DFT results

Crystal & Space group & Case & Method & Remark & Result \\
\hline
orthorhombic O4RuTi & Cmmm & N_{O} defect (next to 2 Ru and 1 Ti), 12.5% N doping & PBEsol & - & density of states within about 0.4 eV of the Fermi energy 0.323 states/eV per atom \\
cubic RuSi2 & Fm-3m & - & r²SCAN & - & density of states within about 0.4 eV of the Fermi energy 0.587 states/eV per atom \\
rock-salt nickel(II) oxide & - & Al_{Ni} defect, 25% Al doping & PBE & not the ground state & density of states within about 0.4 eV of the Fermi energy 0.429 states/eV per atom; spin polarisation of the electronic states near the Fermi level -69.62 % \\
FeB-type titanium monosilicide & Pnma & - & PBEsol & doubtful: the average over energy may be far from the value at the Fermi level itself, and can even change the other way & density of states within about 0.4 eV of the Fermi energy 0.424 states/eV per atom \\
tetragonal CrN4Ti3 & P4/mmm & neutral V_{Cr} defect, 32-atom simulation cell & r²SCAN & - & density of states within about 0.4 eV of the Fermi energy 0.341 states/eV per atom; spin polarisation of the electronic states near the Fermi level 7.36 %; total magnetic moment per cell 2.405 μ_B; highest spin moment of any atom 2.483 μ_B \\
rock-salt HfN & Fm-3m & Mo substituting for Hf, 1 in 16 & LDA & - & density of states within about 0.4 eV of the Fermi energy 0.284 states/eV per atom \\
tetragonal NiCo2S4 (nickel cobalt sulfide) & I41/amd & neutral Co_{Ni} defect, 28-atom simulation cell & MS2 & - & density of states within about 0.4 eV of the Fermi energy 0.559 states/eV per atom \\
monoclinic AsGaInN & Pm & - & r²SCAN & - & density of states within about 0.4 eV of the Fermi energy 0.094 states/eV per atom \\
monoclinic Al3MoTi4 & Cm & Nb_{Ti} defect (next to 6 Al and 8 Ti), -3% biaxial strain in the (100) plane (indexed on the ordered cell), 25% Nb doping & r²SCAN & - & density of states within about 0.4 eV of the Fermi energy 0.810 states/eV per atom \\
monoclinic AlCu & P21/m & neutral Al_{Cu} defect (12-fold site), 32-atom simulation cell & PBEsol & - & density of states within about 0.4 eV of the Fermi energy 0.245 states/eV per atom \\
trigonal CSi3 & P3m1 & B_{Si} defect (site 6 of 6), sublattice concentration 1/24 & PBEsol & doubtful: the average over energy may be far from the value at the Fermi level itself, and can even change the other way & density of states within about 0.4 eV of the Fermi energy 0.135 states/eV per atom \\
CsCl-type ruthenium aluminide & - & As_{Al} defect, sublattice concentration 1/16 & r2SCAN+rVV10 & - & density of states within about 0.4 eV of the Fermi energy 0.643 states/eV per atom \\
MgNiH3 & Pm-3m & - & revPBE & - & density of states within about 0.4 eV of the Fermi energy 0.129 states/eV per atom \\
tetragonal AgO (silver(I,III) oxide) & P42/mmc & - & r²SCAN & - & density of states within about 0.4 eV of the Fermi energy 0.484 states/eV per atom \\
TaAs & P-6m2 & C substituting for As, under +1.5% of biaxial strain in the (0001) plane, 25% C & r²SCAN & - & density of states within about 0.4 eV of the Fermi energy 0.419 states/eV per atom \\
orthorhombic In8La3Pb & Pmmm & Cd_{In} defect (site 3 of 5), 12.5% Cd doping & PBE+D3 & doubtful & density of states within about 0.4 eV of the Fermi energy 0.448 states/eV per atom \\